DFT results

The reaction GaCl(g) + H* → GaHCl* (insertion in a surface bond) at a surface N atom on InN(000-1) surface with hydrogen adatoms (H adatoms at 0.75 per surface atom, 1.30 nm² cell) was studied in r2SCAN+rVV10, where its length of the new Ga-N bond in the product equals 2.04 Å and its length of the new Ga-H bond in the product equals 1.56 Å.